formula & system & method & internal C-C bond length of the adsorbate [Å] & internal Ru-C bond length of the adsorbate [Å] & internal C-O bond length of the adsorbate [Å] \\
\hline
Ru(Me-amd)2(CO)2 adsorbed on Ru(0001) precovered with 5.0 O per nm² & 1.59 nm² cell, Me-amd: N,N'-dimethylacetamidinate & rev-vdW-DF2 & 1.49 & 2.04 & 1.25 \\